First-principles data

| formula | symmetry | theory | enthalpy of formation [eV atom⁻¹] | observed |
|---|---|---|---|---|
| Mo5Ge3 | P6_3/mcm, no. 193 | OFR2 | 0.00 | - |
| La3LuSe6 | Pnnm, no. 58 | vdW-DF-cx | -2.03 | - |
| hexagonal Sc3In | P6_3/mmc, no. 194 | HSE06 | -0.34 | - |
| fluorite-type lanthanum dihydride | - | PET-OMat (a learned potential that was trained on PBE), at its own relaxed structure and not DFT's | -0.63 | formation enthalpy -48.3 kcal/mol (298 K) |
| titanic chloride (TiCl4) | P2_1/c, no. 14 | r2SCAN+rVV10 | -1.89 | - |
| FeB-type thorium monosilicide | - | LDA | -0.69 | formation enthalpy -126 kJ/mol (298 K) |
| potassium tetracyanocadmate (K2Cd(CN)4) | Fd-3m, no. 227 | BLYP | -0.18 | - |
| lithium trihydrogen selenite (Li(H2SeO3)(HSeO3)) | Pc, no. 7 | r2SCAN | -1.10 | formation enthalpy -1371.7 kJ/mol (single crystal, 298.15 K, solution calorimetry) |